First-principles data

r2SCAN predicts that the Ca(Al)–N(O) complex in alpha-aluminum oxide (remark: Ca_Al–N_O(+4) can rearrange into a lower defect; Ca_Al–N_O(+4) may not be converged; the host may rearrange around Ca_Al–N_O(+4)) has a metastable transition level above valence band (+4/+3) of -0.35 eV.
r2SCAN gives the neutral point defect V(Bi) in GdBi2O4Cl (space group P4/mmm) (under bismuth-rich conditions) a unrelaxed formation energy of 8.47 eV and a change of net moment of 1 μB.
r2SCAN+U predicts that the (31-1) surface of Co2(OH)3Cl (space group C2/m) (ending in OHCl over 2 Co, from the bulk band edges) has an electron affinity of 3.64 eV.
r2SCAN with HSE06 band edges predicts that the point defect Li(Sr) in BaSrMgSi2O7 (space group P2_1) (remark: further charges may be stable) has an emission width at 300 K (electron capture at charge 0) of 0.76 eV.
r2SCAN with HSE06 band edges predicts that the point defect Mg(Ga) in SrGa2O4 (strontium gallate) (space group P2_1) (at (0.29, 0.33, 0.81), Wyckoff 2a) has a zero phonon line (electron capture at charge 0) of 3.41 eV, a relaxation energy (electron capture at charge 0) of 1.21 eV, a mean phonon energy (electron capture at charge 0) of 52 meV, a lower bound on the Huang Rhys factor (electron capture at charge 0) of 23.3, a classical barrier to nonradiative capture (electron capture at charge 0) of 1.00 eV and an emission peak if radiative (electron capture at charge 0) of 2.20 eV.
r2SCAN gives the (001) face of Sr2Mg(BO3)2 (space group C2/m) (top layer Sr, then 2 O, from the bulk band edges) an ionization potential of 4.33 eV.
r2SCAN gives the (001) face of Rb2Pb4O7 (space group P-1) (top layer 2 O, then Pb2O, from the bulk band edges) an ionization potential of 5.31 eV.
r2SCAN predicts that the F(O)–Ga(Sn) complex in rutile stannic oxide has a lowest energy found relative to the nearest pair (charge 0, 3.61 Å apart) of 0.43 eV, a lowest energy found relative to the nearest pair (charge 0, 3.81 Å apart) of 0.50 eV, a lowest energy found relative to the nearest pair (charge 0, 4.26 Å apart) of 0.47 eV, a lowest energy found relative to the nearest pair (charge 0, 4.67 Å apart) of 0.43 eV and a lowest energy found relative to the nearest pair (charge 0, 4.83 Å apart) of 0.46 eV.